a shorted capacitor of polar (Pca21) Hf0.5Zr0.5O2 (001) between Ti-ended TiN(111) electrodes, 8 cation planes thick, ordered alloy, rock-salt TiN strained to fit the film, abrupt single-domain model, polarization counted from cubic fluorite, polarized from bottom to top, with one added O atom between cation planes 7 and 8 from the bottom, one per 79 Å², neutral cell
functional: LDA on r2SCAN+rVV10 geometries
remark: not checked against measurements; the added atom left the layer that it was put in; the film became distorted at an interface
formation energy of the inserted oxygen atom relative to O$_{2}$ at 0 K, uncorrected: -4.73 eV

ferroelectric o-phase (Pca21) Hf$_{0.5}$Zr$_{0.5}$O$_{2}$ (111) layer between two grounded Ru (0001) contacts, 6 cation planes thick, ordered alloy, hcp Ru strained to fit the film, abrupt single-domain model, polarization counted from cubic fluorite, polarized from bottom to top, with one added O atom just under cation plane 6 from the bottom (by its place in the cubic fluorite), one per 45 Å², neutral cell
functional: RPBE on r2SCAN+rVV10 geometries
remark: not checked against measurements; the added atom left the layer that it was put in
formation energy of the inserted oxygen atom relative to O$_{2}$ at 0 K, uncorrected: -2.69 eV